GeSi4Sn in #2 / PBE (remark: doubtful: it includes the strain energy of another functional's geometry) / ΔH_mix relative to GeSi2 (C2/m) and SnSi2 (C2/m) 3.305 meV atom⁻¹